Compound  Symmetry  Theory  D(E) averaged from about 0.2 eV below to about 0.2 eV above E_F [states/eV per atom]
thorium diantimonide (ThSb2)  P4/nmm  rev-vdW-DF2  0.423